DFT results

Na$_5$Ti$_3$O$_8$ [F222] was studied in r2SCAN+U, where its volumetric mass density equals 3.72 g/cm3 and its formation energy ΔE$_{cp}$ relative to the most competing phases equals 40 meV per atom.
Within r2SCAN meta-GGA, Ba$_2$BiF [P4/nmm] is found to have a volumetric mass density of 6.19 g/cm3, a formation energy ΔE$_{cp}$ relative to the most competing phases of 14 meV per atom and a cohesive energy of the solid of 4.12 eV per atom.
magnesium telluromolybdate (MgMoTeO$_6$) [P2$_1$2$_1$2] was studied in r2SCAN+rVV10, where its volumetric mass density equals 4.91 g/cm3 and its cohesive energy of the solid equals 5.10 eV per atom.
Ti$_5$Nb$_4$Ga [R$\bar{3}$m] was studied in GGA-PBE, where its volumetric mass density equals 6.60 g/cm3, its formation energy ΔE$_{cp}$ relative to the most competing phases equals 85 meV per atom, its cohesive energy of the solid equals 5.74 eV per atom and its total DOS at the Fermi energy equals 1.44 per eV per atom.
cesium chromium tribromide (CsCrBr$_3$) [Cmcm] was studied in r2SCAN+rVV10, where its volumetric mass density equals 4.53 g/cm3, its formation energy ΔE$_{cp}$ relative to the most competing phases equals 12 meV per atom and its cohesive energy of the solid equals 3.25 eV per atom.
Y2CoRuO6 [P21/c] was studied in r2SCAN+U, where its volumetric mass density equals 6.30 g/cm3 and its formation energy ΔE$_{cp}$ relative to the most competing phases equals 9 meV per atom.
Within r2SCAN meta-GGA, WMn$_2$FeB$_4$ [Pm] is found to have a volumetric mass density of 8.97 g/cm3, a cohesive energy of the solid of 5.88 eV per atom and a total DOS at the Fermi energy of 0.327 per eV per atom.
iridarsenite (iridium diarsenide) was studied in r2SCAN meta-GGA, where its volumetric mass density equals 10.73 g/cm3, its formation energy ΔE$_{cp}$ relative to the most competing phases equals -115 meV per atom and its cohesive energy of the solid equals 4.84 eV per atom. In experiments on it, the density is 10.83 g/cm³ (arsenopyrite, 298 K).
Within r2SCAN+U, K2AgMoF6 [Fm-3m] is found to have a volumetric mass density of 3.84 g/cm3 and a formation energy ΔE$_{cp}$ relative to the most competing phases of 88 meV per atom.
Within optB86b-vdW, PaTi$_2$ [R$\bar{3}$m] is found to have a volumetric mass density of 9.10 g/cm3, a formation energy ΔE$_{cp}$ relative to the most competing phases of 167 meV per atom and a total DOS at the Fermi energy of 1.50 per eV per atom.
Within r2SCAN meta-GGA, Gd$_4$NH$_4$ [P$\bar{3}$m1] is found to have a volumetric mass density of 7.67 g/cm3, a formation energy ΔE$_{cp}$ relative to the most competing phases of 27 meV per atom, a cohesive energy of the solid of 4.22 eV per atom and a total DOS at the Fermi energy of 0.20 per eV per atom.
Within r2SCAN+U, rock-salt RbF [Fm-3m] is found to have a volumetric mass density of 3.88 g/cm3. In the lab, it shows a density of 3.74 g/cm³ (rock-salt).
Within GGA-PBE, thorium dodecaboride (ThB$_{12}$) [Fm$\bar{3}$m] is found to have a volumetric mass density of 5.48 g/cm3, a cohesive energy of the solid of 6.51 eV per atom and a total DOS at the Fermi energy of 0.13 per eV per atom.
Within r2SCAN+U, Ba$_2$La$_2$Mn$_4$O$_{11}$ [Cmmm] is found to have a volumetric mass density of 6.40 g/cm3 and a formation energy ΔE$_{cp}$ relative to the most competing phases of -23 meV per atom.
Within r2SCAN meta-GGA, Ba2Sr5I12 [P-3m1] is found to have a volumetric mass density of 3.85 g/cm3, a formation energy ΔE$_{cp}$ relative to the most competing phases of 61 meV per atom, a cohesive energy of the solid of 3.31 eV per atom and a total DOS at the Fermi energy of 0.11 per eV per atom.
Within r2SCAN meta-GGA, Th$_3$O$_5$F$_2$ [R$\bar{3}$m] is found to have a volumetric mass density of 9.64 g/cm3, a formation energy ΔE$_{cp}$ relative to the most competing phases of 23 meV per atom and a cohesive energy of the solid of 7.61 eV per atom.
LaRh3B2 [P6/mmm] was studied in r2SCAN meta-GGA, where its volumetric mass density equals 9.52 g/cm3, its formation energy ΔE$_{cp}$ relative to the most competing phases equals 20 meV per atom, its cohesive energy of the solid equals 6.16 eV per atom and its total DOS at the Fermi energy equals 0.48 per eV per atom.
Within GGA-PBE, La$_4$MgMn$_4$I [P4/m] is found to have a volumetric mass density of 5.91 g/cm3, a formation energy ΔE$_{cp}$ relative to the most competing phases of 350 meV per atom, a cohesive energy of the solid of 3.43 eV per atom and a total DOS at the Fermi energy of 1.12 per eV per atom.
Within r2SCAN meta-GGA, NaVH$_4$ [P4/nmm] is found to have a volumetric mass density of 2.51 g/cm3, a cohesive energy of the solid of 2.66 eV per atom and a total DOS at the Fermi energy of 0.128 per eV per atom.
Within r2SCAN+U, La$_2$MnO$_4$ [Cmce] is found to have a volumetric mass density of 6.40 g/cm3 and a formation energy ΔE$_{cp}$ relative to the most competing phases of 73 meV per atom.
Within r2SCAN+rVV10, Ba2AuSb [Fm-3m] is found to have a volumetric mass density of 7.15 g/cm3 and a cohesive energy of the solid of 3.87 eV per atom.
Within r2SCAN meta-GGA, Cs$_2$RbPbF$_6$ [Fm$\bar{3}$m] is found to have a volumetric mass density of 4.83 g/cm3, a formation energy ΔE$_{cp}$ relative to the most competing phases of 45 meV per atom and a cohesive energy of the solid of 3.71 eV per atom.
samarium oxybromide (SmOBr) [P4/nmm] was studied in rev-vdW-DF2, where its volumetric mass density equals 6.63 g/cm3 and its formation energy ΔE$_{cp}$ relative to the most competing phases equals -126 meV per atom. In experiments on it, the density is 6.616 g/cm³.
LiAuF6 [P63/m] was studied in r2SCAN meta-GGA, where its volumetric mass density equals 5.26 g/cm3, its formation energy ΔE$_{cp}$ relative to the most competing phases equals 27 meV per atom and its cohesive energy of the solid equals 2.89 eV per atom.